Task: estimate the rev-vdW-DF2 result for a neutral Ge-on-Si antisite (site 3 of 7) in GeSi7C4 in P3m1 (36-atom cell, from the pure elements) (remark: doubtful).
Answer: defect formation enthalpy ΔH_f 1.16 eV

Q: What does MACE-MPA-0 (machine-learned potential) give for a H_i^× center in ScAl3C3 in P63/mmc (56-atom cell, chemical potentials of the pure elements)?
A: The defect formation enthalpy ΔH_f is 0.47 eV.